Computed values

formula & symmetry & system & theory & remark & result & experimental value \\
\hline
Cd$_{3}$Pd & Pm$\bar{3}$m, cubic & - & PBE & - & B$_{0}$ 83 GPa & - \\
VY$_{3}$O$_{6}$ & Cmc2$_{1}$, orthorhombic & - & PBE+U & - & lattice constant a 8.903 angstrom; lattice parameter b 11.16 angstrom; lattice parameter c 5.511 angstrom & - \\
Zn$_{3}$P$_{2}$ & Ia$\bar{3}$, cubic & at 10 GPa & PBEsol & doubtful: the gap is so narrow that the bands may be crossed or inverted & calculated direct gap E$_{g}$,dir 0.086 eV & Zn3P2 (P42/nmc) at ambient pressure: band gap = 1.5 eV (300 K, direct) \\
Ge2SSe & Pmn21 & - & LDA & - & cell volume per atom 20.1 Å³ per atom & - \\